| Formula | Symmetry | Case | Method | Result |
|---|---|---|---|---|
| BiSe2 | C2/m | N on Se's site, site 4i at 0.42 0 0.04, in the growth that favours it most | r2SCAN+rVV10 with HSE06 band edges | formation energy in the +3 charge state with the Fermi level at the valence band maximum 3.17 eV; formation energy in the +2 charge state with the Fermi level at the valence band maximum 3.31 eV; formation energy in the +1 charge state with the Fermi level at the valence band maximum 3.50 eV; formation energy in the 0 charge state with the Fermi level at the valence band maximum 3.75 eV; formation energy in the -1 charge state with the Fermi level at the valence band maximum 4.04 eV |
| rhombohedral ScBiTe3 | R3m, no. 160 | Pb dopant on a Bi site (Pb_Bi), at the defect's most favorable μ limit | r2SCAN+rVV10 with HSE06 band edges | formation energy in the 0 charge state with the Fermi level at the valence band maximum 0.21 eV; formation energy in the -1 charge state with the Fermi level at the valence band maximum 0.21 eV |